Simulation summary

Formula & Space group & System & Theory & Result \\
\hline
lanthanum yttriate & P3m1 & - & HSE06 hybrid DFT & calculated smallest direct gap 5.961 eV \\
HfTiN & Cmmm & -3% biaxial strain in the (010) plane, other dimensions held & DFT (PBE) & density of states within about 0.2 eV of the Fermi level 0.456 states/eV per atom; energy relative to the unstrained cell 40.62 meV/atom; mean in-plane stress, positive in tension -16.50 GPa \\
W$_3$TaS$_2$Se$_6$ & P3m1 & - & PBE+D3(BJ) & density of states within about 0.4 eV of the Fermi level 0.198 states/eV per atom \\
RhMnS$_4$ & P2$_1$/c & - & MACE-MPA-0 (machine-learned potential) & energy of formation -0.47 eV/atom \\